compound & space group & system & theory & calculated bandgap energy [eV] \\
\hline
(0001)-oriented RhCu2 surface & P-3m1 & 18.8 Å film & HSE06 & 0.00 \\
(100)-oriented BaSrCdPBi surface & Cmc2_1 & 9.2 Å film & HSE06 & 0.82 \\